## PdCrO2 [R-3m, no. 166]
r²SCAN results
ρ: 7.08 g/cm3
E_hull (compound itself excluded from the hull): -23 meV per atom
cohesive energy: 5.01 eV atom⁻¹
density of states at the Fermi energy: 0.13 per eV per atom

## Tm2Ir2H3 [Im-3m, no. 229]
r²SCAN results
ρ: 13.72 g/cm3
density of states at the Fermi energy: 0.296 per eV per atom

## K2MnTiSe4 [I-42m, no. 121]
r²SCAN results
ρ: 3.79 g/cm3
cohesive energy: 3.77 eV atom⁻¹

## CsAg3Se2 [P-3m1, no. 164]
PBE results
ρ: 4.71 g/cm3
E_hull (compound itself excluded from the hull): -56 meV per atom
cohesive energy: 2.74 eV atom⁻¹

## ThSe2 [P-62m]
r²SCAN+rVV10 results
ρ: 8.54 g/cm3
E_hull (compound itself excluded from the hull): 7 meV per atom
cohesive energy: 5.95 eV atom⁻¹
experiment: ThSe2 (Pnma): density 8.5 g/cm³

## LaMnC2 [Pmc21, no. 26]
r²SCAN results
ρ: 6.17 g/cm3
E_hull (compound itself excluded from the hull): 9 meV per atom
cohesive energy: 5.88 eV atom⁻¹
density of states at the Fermi energy: 0.22 per eV per atom

## Ca2Bi [I4/mmm, no. 139]
r²SCAN results
ρ: 4.84 g/cm3
E_hull (compound itself excluded from the hull): -6 meV per atom
cohesive energy: 3.08 eV atom⁻¹

## Hf6NiAs2 [P-62m, no. 189]
r²SCAN results
ρ: 12.62 g/cm3
E_hull (compound itself excluded from the hull): -16 meV per atom
cohesive energy: 6.14 eV atom⁻¹
density of states at the Fermi energy: 0.58 per eV per atom